According to B2GP-PLYP-D3(BJ)//ωB97X-D3(BJ), the gas-phase ion-pair formation e⁻ + SiN → Si⁻ + N⁺ + e⁻ (parent molecule: silicon mononitride) (remark: not checked against measurements) has a thermodynamic energy threshold E_thr at 0 K of 17.53 eV.